First-principles data

r²SCAN predicts that Cr₂GdGe₂ (I4/mmm, tetragonal) (remark: doubtful) has a spin polarization near EF of -3.90 %.